DFT results

formula, system, functional, remark, standard half-cell reduction potential versus SHE [V]
aqueous half-reaction [MoO3F2(H2O)]²⁻ + H⁺ + e⁻ ⇌ [MoOF2(OH)3]²⁻, -, r2SCAN-D4/SMD//B3LYP-D4 with no outer waters, the same calculation in ωB97M-V/SMD missed its lab check; the method's mean absolute error on like measurements is 0.26 V, -0.38
aqueous half-reaction [MnCl(H2O)5]²⁺ + e⁻ ⇌ [MnCl(H2O)5]⁺, -, ωB97M-V/SMD//B3LYP-D4 with no outer waters and a literature proton hydration energy, this method missed its lab check; the method's mean absolute error on like measurements is 0.49 V, 2.16
aqueous half-reaction [MoOCl2(H2O)3] + H⁺ + e⁻ ⇌ [MoCl2(OH)(H2O)3], -, r2SCAN-D4/SMD//B3LYP-D4 with 12 explicit outer waters, the method's mean absolute error on like measurements is 0.30 V, 0.21
aqueous half-reaction [RuF2(OH)3(H2O)]⁻ + H⁺ + e⁻ ⇌ [RuF2(OH)2(H2O)2]⁻, -, ωB97M-V/SMD//B3LYP-D4 with 12 explicit outer waters, the method's mean absolute error on like measurements is 0.19 V, 0.94
aqueous half-reaction [MnO4]⁻ + e⁻ ⇌ [MnO4]²⁻, -, LC-ωPBE-D3(BJ)/SMD//B3LYP-D4 with no outer waters and a literature proton hydration energy, the same calculation in ωB97M-V/SMD missed its lab check; the method's mean absolute error on like measurements is 0.44 V, 0.79
aqueous half-reaction [FeF(H2O)5]²⁺ + e⁻ ⇌ [FeF(H2O)5]⁺, -, r2SCAN-D4/SMD//B3LYP-D4 with no outer waters and a literature proton hydration energy, the same calculation in ωB97M-V/SMD missed its lab check; the method's mean absolute error on like measurements is 0.26 V, 0.61
aqueous half-reaction [MoOF(OH)3]⁻ + H2O + H⁺ + e⁻ ⇌ [MoF(OH)4(H2O)]⁻, -, LC-ωPBE-D3(BJ)/SMD//B3LYP-D4 with no outer waters, the same calculation in ωB97M-V/SMD missed its lab check; the method's mean absolute error on like measurements is 0.44 V, -0.62
aqueous half-reaction [Cu(C3H6NO2)(H2O)4]⁺ + e⁻ ⇌ [Cu(C3H6NO2)(H2O)] + 3 H2O, "ligand, in any protonation state: L-alaninate", PBE0-D3(BJ)/SMD//B3LYP-D4 with no outer waters and a literature proton hydration energy, the same calculation in ωB97M-V/SMD missed its lab check; the method's mean absolute error on like measurements is 0.38 V, 0.13
aqueous half-reaction [CeCl2(H2O)6]²⁺ + H2O + e⁻ ⇌ [CeCl2(H2O)7]⁺, -, PBE0-D3(BJ)/SMD//B3LYP-D4 with no outer waters and a literature proton hydration energy, the same calculation in ωB97M-V/SMD missed its lab check; the method's mean absolute error on like measurements is 0.38 V, 2.02
aqueous half-reaction [Mn(NH3)3(H2O)3]³⁺ + e⁻ ⇌ [Mn(NH3)3(H2O)3]²⁺, -, ωB97M-V/C-PCM//B3LYP-D4 with no outer waters and a literature proton hydration energy, the same calculation in ωB97M-V/SMD missed its lab check, 2.00
aqueous half-reaction [MoO2(OH)2(H2O)] + e⁻ ⇌ [MoO(OH)4]⁻, -, PBE0-D3(BJ)/SMD//B3LYP-D4 with 12 explicit outer waters, the method's mean absolute error on like measurements is 0.19 V, 0.01
the aqueous half-reaction [RuO2F(OH)2]⁻ + H2O + 2 H⁺ + 2 e⁻ ⇌ [RuF(OH)4(H2O)]⁻, -, r2SCAN-D4/SMD//B3LYP-D4 with 12 explicit outer waters, "the method's mean absolute error on like measurements is 0.30 V; a closed shell was kept, though an open one is lower; a structure keeps a stray imaginary mode", 0.90
the aqueous half-reaction [CrO2F2(H2O)] + H2O + 3 H⁺ + 3 e⁻ ⇌ [CrF2(OH)(H2O)3], -, PBE0-D3(BJ)/SMD//B3LYP-D4 with 12 explicit outer waters, the method's mean absolute error on like measurements is 0.19 V, 1.89
the aqueous half-reaction [Ce(C2H4O2)(OH)(H2O)7]³⁺ + e⁻ ⇌ [Ce(C2H3O2)(H2O)7]²⁺ + H2O, "ligand, in any protonation state: acetate", r2SCAN-D4/SMD//B3LYP-D4 with no outer waters and a literature proton hydration energy, "the same calculation in ωB97M-V/SMD missed its lab check; the method's mean absolute error on like measurements is 0.26 V; Ce's f orbital was held fixed, which can move it by several kJ/mol", 1.38
[MnF₂(H₂O)₄]⁺/⁰ couple in water, -, ωB97M-V/SMD//B3LYP-D4 with 12 explicit outer waters, the method's mean absolute error on like measurements is 0.19 V, 1.03
the aqueous half-reaction [Cu(C2H8N2)(H2O)3]²⁺ + e⁻ ⇌ [Cu(C2H8N2)(H2O)]⁺ + 2 H2O, "ligand, in any protonation state: ethylenediamine", ωB97M-V/SMD//B3LYP-D4 with 12 explicit outer waters, the method's mean absolute error on like measurements is 0.19 V, -0.14
the aqueous half-reaction [Fe(CN)3(H2O)3] + e⁻ ⇌ [Fe(CN)3(H2O)3]⁻, "ligand, in any protonation state: cyanide", PBE0-D3(BJ)/SMD//B3LYP-D4 with 12 explicit outer waters, the method's mean absolute error on like measurements is 0.19 V; a species may have a lower form, 0.68
the aqueous half-reaction [Au(OH)3(H2O)] + 2 H⁺ + 2 e⁻ ⇌ [Au(OH)(H2O)] + 2 H2O, -, PBE0-D3(BJ)/SMD//B3LYP-D4 with no outer waters, the same calculation in ωB97M-V/SMD missed its lab check; the method's mean absolute error on like measurements is 0.38 V, 1.30
aqueous half-reaction [CoF4(H2O)2]⁻ + e⁻ ⇌ [CoF4]²⁻ + 2 H2O, -, LC-ωPBE-D3(BJ)/SMD//B3LYP-D4 with no outer waters and a literature proton hydration energy, the same calculation in ωB97M-V/SMD missed its lab check; the method's mean absolute error on like measurements is 0.44 V, 1.45
aqueous half-reaction [Fe(NH3)6]³⁺ + e⁻ ⇌ [Fe(NH3)6]²⁺, -, PBE0-D3(BJ)/SMD//B3LYP-D4 with no outer waters and a literature proton hydration energy, the same calculation in ωB97M-V/SMD missed its lab check; the method's mean absolute error on like measurements is 0.38 V, 0.92
aqueous half-reaction [Cu(C2H4N4)(H2O)5]²⁺ + e⁻ ⇌ [Cu(C2H4N4)(H2O)2]⁺ + 3 H2O, "ligand, in any protonation state: 3-amino-1,2,4-triazole", ωB97M-V/SMD//B3LYP-D4 with 12 explicit outer waters, the method's mean absolute error on like measurements is 0.19 V; a structure keeps a stray imaginary mode, 0.25
aqueous half-reaction [RuO3(OH)(H2O)] + e⁻ ⇌ [RuO3(OH)(H2O)]⁻, -, ωB97M-V/SMD//B3LYP-D4 with no outer waters and a literature proton hydration energy, this method missed its lab check; the method's mean absolute error on like measurements is 0.49 V, 1.56
the aqueous half-reaction [Cu(C2H3O2)2(H2O)3] + e⁻ ⇌ [Cu(C2H3O2)2]⁻ + 3 H2O, "ligand, in any protonation state: acetate", ωB97M-V/SMD//B3LYP-D4 with 12 explicit outer waters, the method's mean absolute error on like measurements is 0.19 V, 0.08
aqueous half-reaction [Pd(OH)4(H2O)2] + 2 e⁻ ⇌ [Pd(OH)4]²⁻ + 2 H2O, -, ωB97M-V/SMD//B3LYP-D4 with 12 explicit outer waters, the method's mean absolute error on like measurements is 0.19 V, 1.01
aqueous half-reaction [CoCl4(H2O)2]⁻ + e⁻ ⇌ [CoCl4]²⁻ + 2 H2O, -, LC-ωPBE-D3(BJ)/SMD//B3LYP-D4 with no outer waters and a literature proton hydration energy, "the same calculation in ωB97M-V/SMD missed its lab check; the method's mean absolute error on like measurements is 0.44 V; a closed shell was kept, though an open one is lower; a structure keeps a stray imaginary mode", 2.21
aqueous half-reaction [AsO(OH)3] + 2 H⁺ + 2 e⁻ ⇌ [As(OH)3] + H2O, -, PBE0-D3(BJ)/SMD//B3LYP-D4 with no outer waters, the same calculation in ωB97M-V/SMD missed its lab check; the method's mean absolute error on like measurements is 0.38 V, 0.62
aqueous half-reaction [Ru(H2O)6]³⁺ + e⁻ ⇌ [Ru(H2O)6]²⁺, -, ωB97M-V/SMD//B3LYP-D4 with 12 explicit outer waters, the method's mean absolute error on like measurements is 0.19 V; a structure keeps a stray imaginary mode, 0.31
aqueous half-reaction [MoF2(OH)3(H2O)]⁻ + H⁺ + e⁻ ⇌ [MoF2(OH)2(H2O)2]⁻, -, PBE0-D3(BJ)/SMD//B3LYP-D4 with no outer waters, the same calculation in ωB97M-V/SMD missed its lab check; the method's mean absolute error on like measurements is 0.38 V, -0.57
aqueous half-reaction [CrO3Cl]⁻ + 2 H2O + 3 H⁺ + 3 e⁻ ⇌ [CrCl(OH)3(H2O)2]⁻, -, r2SCAN-D4/SMD//B3LYP-D4 with no outer waters, the same calculation in ωB97M-V/SMD missed its lab check; the method's mean absolute error on like measurements is 0.26 V, 0.49
aqueous half-reaction [VOF3(H2O)2] + e⁻ ⇌ [VOF3(H2O)]⁻ + H2O, -, PBE0-D3(BJ)/SMD//B3LYP-D4 with 12 explicit outer waters, the method's mean absolute error on like measurements is 0.19 V, 1.21
aqueous half-reaction [Sn(HPO4)(OH)4(H2O)]²⁻ + 2 H⁺ + 2 e⁻ ⇌ [Sn(HPO4)(OH)2]²⁻ + 3 H2O, "ligand, in any protonation state: phosphate", LC-ωPBE-D3(BJ)/SMD//B3LYP-D4 with no outer waters, the same calculation in ωB97M-V/SMD missed its lab check; the method's mean absolute error on like measurements is 0.44 V, 0.10
half-reaction [VO(OH)(H₂O)₄]⁺(aq) + H⁺(aq) + e⁻ → [V(OH)₂(H₂O)₄]⁺(aq), -, PBE0-D3(BJ)/SMD//B3LYP-D4 with 12 explicit outer waters, the method's mean absolute error on like measurements is 0.19 V, 0.54